DFT results

We ran transition-state theory on rev-vdW-DF2//r²SCAN+rVV10 (no better than guessing on published processes) on the initial uptake of tricarbonyl(trimethylenemethane)ruthenium after the inhibitor trimethoxy(propyl)silane (100 Pa; a full layer wherever it stays) on bare Ru(0001) versus amorphous SiO2 with 4.1 OH per nm² (precursor at 10 Pa) (remark: this method missed its lab check on sticking probabilities; first steps on ideal surfaces, not a film's selectivity; one patch of a glass that a learned potential made; the limits are for a further step that takes 1 s or no time; the reference surface relaxed to a lower form; the slab has a lower form; this approach missed its lab check on selectivity; uptake on Ru(0001) may be too high) and found that its lower limit of log10 of the uptake rate on Ru(0001) over that on SiO2 (250 °C) is -1.0, its lower limit of log10 of the uptake rate on Ru(0001) over that on SiO2 (350 °C) is -0.8, its upper limit of log10 of the uptake rate on Ru(0001) over that on SiO2 (250 °C) is 1.4 and its upper limit of log10 of the uptake rate on Ru(0001) over that on SiO2 (350 °C) is 3.3.